DFT results

- decomposition of surface-bound SiBrCH$_{3}$ to surface-bound CH$_{3}$ and SiBr on silicon-terminated TaSi$_{2}$(10$\bar{1}$2): harmonic transition-state theory on rev-vdW-DF2 (remark: this method missed its lab check on barriers; a lower path, on which other bonds change too, may exist) log10 of the forward rate constant in s⁻¹ (200 °C) -0.8, log10 of the forward rate constant in s⁻¹ (300 °C) 1.6, log10 of the forward rate constant in s⁻¹ (400 °C) 3.3, log10 of the backward rate constant in s⁻¹ (300 °C, per site at unit coverages) -1.3
- H-transfer step from adsorbed CCHCH$_{2}$CHCCH$_{2}$CH$_{2}$CO to the Ir(111) surface, CCHCH$_{2}$CHCCH$_{2}$CH$_{2}$CO* → CCHCH$_{2}$CHCCHCH$_{2}$CO* + H*: harmonic transition-state theory on rev-vdW-DF2 (remark: this method missed its lab check on barriers) log10 of the forward rate constant in s⁻¹ (200 °C) 4.3, log10 of the forward rate constant in s⁻¹ (300 °C) 5.9, log10 of the forward rate constant in s⁻¹ (400 °C) 7.0, log10 of the backward rate constant in s⁻¹ (300 °C, per site at unit coverages) 4.1
- reaction AlCpCl2* → AlCpCl* + Cl* on Al-terminated γ-TiAl(110): harmonic transition-state theory on optB88-vdW//rev-vdW-DF2 (remark: the same calculation in rev-vdW-DF2 missed its lab check on barriers) log10 of the forward rate constant in s⁻¹ (200 °C) 11.4, log10 of the forward rate constant in s⁻¹ (300 °C) 11.7, log10 of the forward rate constant in s⁻¹ (400 °C) 11.8, log10 of the backward rate constant in s⁻¹ (300 °C, per site at unit coverages) 12.6, log10 of the reaction probability per collision from the gas (300 °C) 0.0
- H-transfer step from adsorbed CH$_{2}$CHOH to the Ni(111) surface, CH$_{2}$CHOH* → CH$_{2}$COH* + H*: harmonic transition-state theory on RPBE//rev-vdW-DF2 log10 of the forward rate constant in s⁻¹ (200 °C) 7.7, log10 of the forward rate constant in s⁻¹ (300 °C) 8.6, log10 of the forward rate constant in s⁻¹ (400 °C) 9.3, log10 of the backward rate constant in s⁻¹ (300 °C, per site at unit coverages) 7.9, log10 of the reaction probability per collision from the gas (300 °C) -7.9
- reaction NbH3Cp2* + H* → NbH3(Cp)* + CpH* on Si-terminated NbSi2(10-12): harmonic transition-state theory on rev-vdW-DF2 (remark: this method missed its lab check on barriers; the saddle is only one stage's, and another may be higher; the barrier may be far too high, as the path may not begin at the reactant's lowest pose; DFT didn't follow the whole path) log10 of the forward rate constant in s⁻¹ (200 °C, per site at unit coverages) -2.2, log10 of the forward rate constant in s⁻¹ (300 °C, per site at unit coverages) 0.2, log10 of the forward rate constant in s⁻¹ (400 °C, per site at unit coverages) 2.0
- surface reaction CH$_{3}$CH$_{2}$OH* + F* ⟶ CH$_{3}$CH$_{2}$O* + HF* on the W(110) slab: harmonic transition-state theory on rev-vdW-DF2 (remark: this method missed its lab check on barriers; a lower minimum lies just before the saddle) log10 of the forward rate constant in s⁻¹ (200 °C, per site at unit coverages) 9.9, log10 of the forward rate constant in s⁻¹ (300 °C, per site at unit coverages) 10.4, log10 of the forward rate constant in s⁻¹ (400 °C, per site at unit coverages) 10.8
- elementary step SiBrN(CH$_{3}$)$_{2}$* + * → N(CH$_{3}$)$_{2}$* + SiBr* on Si-terminated TiSi$_{2}$(111) in the C54 phase: harmonic transition-state theory on optB88-vdW//rev-vdW-DF2 (remark: the same calculation in rev-vdW-DF2 missed its lab check on barriers) log10 of the forward rate constant in s⁻¹ (200 °C) 6.4, log10 of the forward rate constant in s⁻¹ (300 °C) 7.5, log10 of the forward rate constant in s⁻¹ (400 °C) 8.2
- H-transfer step from adsorbed RuHCl(CO)$_{3}$ to the Ru(0001) surface, RuHCl(CO)$_{3}$* → RuCl(CO)$_{3}$* + H*: harmonic transition-state theory on RPBE//rev-vdW-DF2 (remark: a ligand is bound by another atom than usual) log10 of the forward rate constant in s⁻¹ (200 °C) 13.0, log10 of the forward rate constant in s⁻¹ (300 °C) 13.1, log10 of the forward rate constant in s⁻¹ (400 °C) 13.1
- surface step SiClI$_{2}$(ads) → SiI$_{2}$(ads) + Cl(ads) on CsCl-structured RuSi(110) with mixed Ru/Si termination: harmonic transition-state theory on rev-vdW-DF2 (remark: this method missed its lab check on barriers; the saddle is mainly another motion than the bond's breaking) log10 of the forward rate constant in s⁻¹ (200 °C) 1.5, log10 of the forward rate constant in s⁻¹ (300 °C) 3.5, log10 of the forward rate constant in s⁻¹ (400 °C) 5.0, log10 of the backward rate constant in s⁻¹ (300 °C, per site at unit coverages) 10.1
- the reaction SiCl2* → SiCl* + Cl* on Si-terminated PtSi(011) (axes b < a < c): harmonic transition-state theory on rev-vdW-DF2 (remark: this method missed its lab check on barriers) log10 of the forward rate constant in s⁻¹ (200 °C) 9.0, log10 of the forward rate constant in s⁻¹ (300 °C) 9.7, log10 of the forward rate constant in s⁻¹ (400 °C) 10.1, log10 of the backward rate constant in s⁻¹ (300 °C, per site at unit coverages) 5.4, log10 of the reaction probability per collision from the gas (300 °C) 0.0
- splitting of RhCl(PF$_{3}$)* into RhCl* and PF$_{3}$* on the (111) face of rhodium with preadsorbed oxygen at 6.0 × 10¹⁴ cm⁻², 1.01 nm² surface supercell: harmonic transition-state theory on optB88-vdW//rev-vdW-DF2 (remark: the same calculation in rev-vdW-DF2 missed its lab check on clean surfaces' barriers; the barrier may be too high, as the path starts above the reactants' lowest state; the layer rearranges into a higher form than its reference, and a lower one may exist; the barrier may be too low, as DFT didn't follow the whole path) log10 of the forward rate constant in s⁻¹ (200 °C) 2.4, log10 of the forward rate constant in s⁻¹ (300 °C) 4.2, log10 of the forward rate constant in s⁻¹ (400 °C) 5.5, log10 of the backward rate constant in s⁻¹ (300 °C, per site at unit coverages) 0.2
- the reaction Mo(CH2CHCHCH2)* + O* → Mo* + CH2CHCH(CH2)O* on Mo(110): harmonic transition-state theory on rev-vdW-DF2 (remark: this method missed its lab check on barriers; the path may rise further; a much lower path may exist; only an estimate, as no saddle converged) log10 of the forward rate constant in s⁻¹ (200 °C, per site at unit coverages) -18.3, log10 of the forward rate constant in s⁻¹ (300 °C, per site at unit coverages) -12.8, log10 of the forward rate constant in s⁻¹ (400 °C, per site at unit coverages) -9.0, log10 of the backward rate constant in s⁻¹ (300 °C, per site at unit coverages) 4.7